Calculated properties

Formula; Symmetry; Method; Remark; Energy of mixing from Ca2ZrSnN4 and Ca2ZrSnP4 in the P2/m structure [meV/atom]
SnZrCa2P2N2; No. 10; GAM; doubtful: the cell and its end members may not have kept one structure; 244.5